At the RPBE ΔSCF on r²SCAN+rVV10 geometries level, a surface Rh atom (bonded to 9 Rh, and to C of the adsorbate; 0.1 Å above the adsorbate-free surface's top heavy atom; one of 6 alike) beside the adsorbed product of the step Co(C5H5)(CO)* → Co(C5H5)* + CO* (earlier: CoCp(CO)2 dissociates at its bond to CO) on pristine rhodium (111) substrate (coverage 1.01 per nm²) (remark: its lab check passed, but had no case like this; may be in another magnetic state; the product may have lower forms) shows a core-level Rh 3d5/2 binding energy (from the Fermi level, calibrated to one measured line) of 306.90 eV and a core-level Rh 3d5/2 binding-energy shift (relative to the substrate's own line) of -0.32 eV.